| crystal | symmetry | system | theory | remark | electron band mass [m_e] | experiment |
|---|---|---|---|---|---|---|
| AlBNP | C2/m | P = 15 GPa | r2SCAN+rVV10 | - | 0.45 | - |
| In2Te2ClBr | Cm | - | r2SCAN+D3(BJ) | - | 0.33 | - |
| AlGa3Sn4O14 | P1 | - | r2SCAN | - | 0.30 | - |
| C14H12Ag2F6N4S4 | P-1 | - | r2SCAN+rVV10 | - | 2.22 | - |
| Ne | Im-3m | - | LDA+SOC | - | 0.77 | Ne (solid, Fm-3m): electron mass 0.5 m_e (from Wannier series of methyl iodide impurity, impurity absorption spectra) |
| TaIrCuIn | F-43m | - | optPBE-vdW | doubtful: the gap is so narrow that the bands may be inverted | 1.08 | - |
| CsNa2PO4 | I-42m | on the lattice of CsNa2VO4 | PBEsol | - | 0.45 | - |
| C9H3BCl4F2N2 | P-1 | at 1.5 GPa | HISS | - | 2.14 | - |
| C6H3I3 | P212121 | at 4.5 GPa | rVV10 | doubtful: two programs disagree under rVV10 | 1.11 | - |
| Mg2Cu4SiGeS6Se2 | Cm | at 20 GPa | PBEsol | - | 0.59 | - |
| Cu2ZnTiS4 | I-4 | - | TASK | - | 0.84 | - |
| ilmenite-type zinc metastannate | - | -1% strain applied along the [0001] axis | r2SCAN | - | 0.22 | - |
| GdLaO3 | P63/mmc | - | r2SCAN | - | 0.48 | - |
| SrPbO3 | Imma | - | BLYP | - | 0.43 | - |
| Pb2Ti4O9F2 | C2/m | (010) in-plane biaxial strain of +2%, no out-of-plane cell relaxation | GLLB-SC | - | 1.90 | - |
| chalcopyrite magnesium germanium arsenide | - | P = 2 GPa | r2SCAN | - | 0.12 | - |
| BeZn3Se4 | P-43m | -1.5% uniaxial strain along [001] | GLLB-SC | - | 0.16 | - |
| B3 beryllium telluride | - | biaxial ε_∥ = +0.8%, (111) plane | HLE17 | - | 0.41 | - |
| K2PbHfSe4 | P2/m | - | PBEsol | doubtful | 0.51 | - |
| Al3In2As2Sb3 | Cm | - | r2SCAN | - | 0.08 | - |
| BaSiO3 | P212121 | - | r2SCAN | - | 0.44 | - |
| SrPb5Te6 | C2/m | biaxial ε_∥ = -1.5%, (001) plane | HSE06 | - | 0.16 | - |
| CaNiBr6 | R-3 | - | r2SCAN | doubtful | 2.34 | - |
| CsVCl6 | F-43m | - | r2SCAN | doubtful | 2.81 | - |
| K4NiPtSe4 | Cm | - | PBEsol | - | 0.76 | - |
| zirconium trisulfide | P21/m | -0.75% strain applied along the [001] axis | GFN1-xTB (tight binding) | doubtful: it relaxed to a cell whose proportions differ from the given one's by over 8% | 0.91 | - |
| C26H8F4N4S2 | P21/c | at 0.5 GPa | rVV10 | doubtful: the gap is so narrow that the bands may be inverted | 1.69 | - |
| alpha-mercury sulfide | - | - | TASK | - | 0.46 | HgS (sphalerite, F-43m): electron mass 0.045 m_e |
| Cd3Zn3Se5Te | P3m1 | biaxial ε_∥ = +1.6%, (0001) plane | r2SCAN | - | 0.11 | - |
| La3NbO7 | Pnma | +2.4% biaxial strain in the (100) plane, other dimensions held | PBEsol | doubtful | 1.44 | - |
| BeHg3S4 | P-43m | P = 1 GPa | HSE06 | - | 0.15 | - |
| 3R delafossite YCuO2 | - | - | PBEsol | - | 0.64 | - |